[MGGAC] TiCu₆Al (Pmm2): theoretical VBM–CBM gap = 0.00 eV